{"formula": "trigonal Ca2MgIn6", "sg": "No. 164", "case": "(11-20) slab, 9.6 Å film", "xc": "DFT-r2SCAN", "vacuum work function [eV]": 4.0}
{"formula": "Ba2TiRuO6", "sg": "Cmmm", "case": "La substituting for Ba, 1 in 6", "xc": "EV93", "DOS within ~0.4 eV of EF [states/eV per atom]": 0.260, "spin polarization near the Fermi level [%]": -44.49, "net spin magnetization integrated over the cell [μB]": 4.983, "maximum site-projected spin moment [μB]": 1.212}
{"formula": "W2FeB2", "sg": "P4/mbm", "xc": "vdW-DF-cx", "DOS within ~0.4 eV of EF [states/eV per atom]": 0.520, "spin polarization near the Fermi level [%]": -29.88, "maximum site-projected spin moment [μB]": 1.601}
{"formula": "monoclinic Sr2InSn", "sg": "No. 11", "case": "(100) slab, 12.5 Å film", "xc": "DFT-PBEsol", "vacuum work function [eV]": 3.1}